Compound & Symmetry & System & Functional & Resistivity at 300 K [μΩ cm] \\
\hline
HfTiWSi6 & P2 & - & DFT (PBEsol) & 16.7 \\
Ti$_{2}$Mo$_{2}$Pt & I4/mmm & - & r2SCAN meta-GGA & 21.0 \\
Y$_{2}$PdSn & Amm2 & - & DFT (PBEsol) & 60.3 \\
niggliite (PtSn) & - & - & DFT (PBEsol) & 7.6 \\
ZrNbSi & Ima2 & cell parameters taken from ZrWSi & r2SCAN meta-GGA & 24.7 \\
Pd$_{5}$Al$_{3}$ & Cmmm & - & DFT (PBEsol) & 12.3 \\
LaGa$_{6}$Zn & P4/mmm & - & DFT (PBEsol) & 15.5 \\
HfAg$_{2}$ & P6/mmm & - & DFT (PBEsol) & 19.9 \\
Zr$_{4}$C$_{3}$O & Cmmm & - & DFT (PBEsol) & 16.3 \\
CaPtN & P4$_{2}$/mmc & - & DFT (PBEsol) & 5.2 \\
RhB & P$\bar{6}$m2 & - & r2SCAN meta-GGA & 55.2 \\
ZrTiSi & P4/nmm & - & DFT (PBEsol) & 35.9 \\
Zr2WV3 & R-3m & - & DFT (PBEsol) & 56.4 \\
Au$_{5}$In & P$\bar{6}$2m & - & r2SCAN meta-GGA & 9.4 \\
Sc$_{3}$Zn$_{2}$Cd & P4/mmm & cell parameters taken from Sc$_{3}$Zn$_{2}$In & DFT (PBEsol) & 34.7 \\
Ag$_{3}$Cu & I4/mmm & - & r2SCAN meta-GGA & 2.3 \\